Calculations on AlN(10-10), with one OH on each top Al and one H on each top N, after replacing 6.5 OH per nm² by Cl (simulation cell with a 0.93 nm² cross-section parallel to the surface) with r2SCAN+rVV10 (remark: the starting surface has a lower form) yield a mean Bader charge before modification of surface Al bonded to 1 Cl of the added atoms of 2.52 e, an average Bader charge on surface Al atoms with 1 added Cl, after surface modification of 2.50 e, an average backbond length to N before the modification for surface Al bound to 1 of the added Cl (intact backbonds only) of 1.893 Å and an average backbond length to N after the modification for surface Al bound to 1 of the added Cl (intact backbonds only) of 1.891 Å.
With r2SCAN+rVV10, we obtain for initially bare wurtzite ZnO(10-10) with 4.5 O/nm² each replaced by 2 Br (simulation cell with a 1.34 nm² cross-section parallel to the surface) (remark: a rebuilt layer, which a real surface needn't reach) a pre-modification mean Bader charge, lifted surface Zn bonded to 3 added Br of 1.24 e and a mean q_Bader(Zn) after modification, lifted surface Zn bonded to 3 added Br atoms of 1.10 e.
With r2SCAN+rVV10, we obtain for initially bare amorphous InGaZnO4, after adsorbing 12.0 H per nm² (1.16 nm² cell) (remark: a rebuilt layer, which a real surface needn't reach; one patch of a glass that a learned potential made) a pre-modification mean Bader charge, lifted surface Ga bonded to 1 added H of 1.96 e, a mean q_Bader(Ga) after modification, lifted surface Ga bonded to 1 added H atoms of 1.70 e, an average length on the unmodified surface of the back bonds to O that stay intact, for surface Ga later lifted and bonded to 1 added H of 1.837 Å and an average length of the remaining back bonds to O on the modified surface, for lifted surface Ga binding 1 added H of 1.882 Å.
Calculations on Si0.5Ge0.5(100)-(2×1), with one H on each dimer atom, after adsorbing 13.1 O per nm² (1.23 nm² cell) with r2SCAN+rVV10 (remark: a rebuilt layer, which a real surface needn't reach; one random arrangement of the alloy) yield a mean Bader charge before modification of surface Si bonded to 1 O of the added atoms of 0.35 e, an average bond length d_avg of unbroken back bonds to Ge and Si (pre-modification, surface Si that bonds to 1 added O) of 2.384 Å and a mean bond length of the unbroken Si–Ge and Si–Si backbonds after surface modification (surface Si bound to 1 of the added O atoms) of 2.363 Å.